Computed values

1. self-trapped-hole peroxide state (q = +2) in amorphous InGaZnO₄, on atoms at most a few Å from an O site at the VB maximum, starting bond distances to Zn/In/In = 1.91/2.04/2.10 Å: HSE06 (relaxed in HSE06) (remark: a learned potential made the glass; not checked against measurements, and a related check on crystals missed; one site in one model) effective correlation energy U -0.42 eV
2. (O₂)_i in amorphous In–Ga–Zn–O (In:Ga:Zn = 3:1:2), next to a cavity, relaxed structure at charge 0: triplet O₂ bound to In through one O at 2.59 Å, second O not metal-bound: DFT (r2SCAN) (remark: a learned potential made the glass; not checked against measurements, and a related check on crystals missed; one site in one model) effective correlation energy U 0.14 eV
3. N_O in amorphous In-Ga-Zn-O (In:Ga:Zn = 3:1:1), on a threefold-coordinated O site with Zn (1.91, 1.94 Å) and In (2.10 Å) neighbors in the pristine host: DFT (r2SCAN) (remark: a learned potential made the glass; not checked against measurements, and a related check on crystals missed; a single hole may be bound too weakly; one site in one model; may include the glass's own relaxation; includes a lasting rearrangement of the glass; in a larger cell the conduction band may take its electrons) effective correlation energy U 1.09 eV
4. O vacancy near the interface of amorphous Al₂O₃ on cubic bixbyite In₂O₃(001), 0.0 Å into the bixbyite In2O3 from interface 1, at a site bonded to 1 Al + 2 In: DFT (r2SCAN) (remark: one site in one model; not converged with the cell's size; the same calculation in HSE06 missed its lab check) effective correlation energy U (charge +1) -0.55 eV
5. peroxide O-O dimer (self-trapped holes, defect charge +2) in amorphous In-Ga-O (3:1 In:Ga), on atoms at most a few Å from an O site at the VB maximum, starting bond distances to Ga/In/In = 1.90/2.13/2.18 Å: hybrid DFT (HSE06) (remark: a learned potential made the glass; not checked against measurements, and a related check on crystals missed; a single hole may be bound too weakly; one site in one model; includes a lasting rearrangement of the glass) effective correlation energy U -0.66 eV
6. N_O in amorphous In-Ga-Zn-O (In:Ga:Zn = 2:1:1), O site with Ga–O = 1.84 Å, Zn–O = 1.86 Å and In–O = 2.14 Å before defect formation: HISS (remark: a learned potential made the glass; not checked against measurements, and a related check on crystals missed; a single hole may be bound too weakly; one site in one model; includes a lasting rearrangement of the glass) effective correlation energy U -0.66 eV
7. a Si dangling bond (backed by three Si) near the interface of Hf0.5Zr0.5O2/SiO2 on Si(001), 0.7 Å into the Si from interface 4, the lower (001) face of Si against SiO2: DFT (r2SCAN) (remark: one site in one model; a lower electronic state wasn't relaxed; the same calculation in HSE06 failed its lab check) effective correlation energy U (charge 0) 0.73 eV
8. nitrogen vacancy near the SiO₂/GaN(11̄00) interface, 0.6 angstroms inside the GaN from interface 2, at a site with 3 Ga and 1 Si bonds: HISS (remark: one site in one model; the defect moves or rebonds away from this site; the same calculation in HSE06 missed its lab check) effective correlation energy U (charge 0) 0.02 eV
9. C_i near the SiO₂/4H-SiC(112̄0) interface, in amorphous SiO₂, 2.2 Å from interface 1, coordinated by 1 O and 1 Si in charge state +2 and by 1 O and 2 Si in charge state -2: TASK (remark: one site in one model; includes a wider rearrangement of the stack; not converged with the cell's size; the same calculation in HSE06 missed its lab check) effective correlation energy U (charge -1) 0.25 eV
10. N on O's site in amorphous In-Ga oxide (In:Ga = 2:1), mean over sites: DFT (r2SCAN) (remark: a learned potential made the glass; not checked against measurements, and a related check on crystals missed; a single hole may be bound too weakly) effective correlation energy U 0.18 eV
11. N_O in amorphous In-Ga-Zn-O (In:Ga:Zn = 10:1:1), O site originally coordinated by four In atoms at 2.09, 2.15, 2.26 and 2.42 Å: hybrid DFT (HSE06) (remark: a learned potential made the glass; not checked against measurements, and a related check on crystals missed; a single hole may be bound too weakly; one site in one model; includes a lasting rearrangement of the glass) effective correlation energy U -0.51 eV
12. N_O in a-Ga₂O₃, O site originally coordinated by three Ga atoms at 1.86, 1.90 and 1.92 Å: DD-PBE0 (remark: a learned potential made the glass; not checked against measurements, and a related check on crystals missed; a single hole may be bound too weakly; one site in one model) effective correlation energy U -0.16 eV
13. oxygen vacancy near the interface of silicon (111) with SiO₂, d = 5.6 Å from interface 2 into a-SiO₂, local coordination 2 × Si: TASK (remark: one site in one model; the same calculation in HSE06 missed its lab check) effective correlation energy U (charge +1) -2.44 eV
14. O-vacancy defect near the Al₂O₃–4H-SiC(0001) interface, 1.8 Å into amorphous Al₂O₃ from interface 2 (C face, (0001̄), of 4H-SiC), site bonded to 3 Al: DFT (r2SCAN) (remark: one site in one model; not converged with the cell's size; the same calculation in HSE06 missed its lab check) effective correlation energy U (charge -1) 0.54 eV